Computed values

r²SCAN gives ScZr11 [P6/mmm] a B_0 of 86 GPa.